First-principles data

Q: What does ωB97X-D3(BJ) give for the gas-phase ligand transfer Hf(N(CH3)2)4 + SiH2I2 -> Hf(N(CH3)2)3I + SiH2IN(CH3)2?
A: The Hf-I distance (new bond in the first product) is 2.74 Å, the Hf-I Mayer bond order (new bond in the first product) is 0.99, the Hirshfeld charge on the Hf in the first product is 0.60 e, the Si-N distance (new bond in the second product) is 1.70 Å, the Si-N Mayer bond order (new bond in the second product) is 1.20 and the Hirshfeld charge on the Si in the second product is 0.32 e.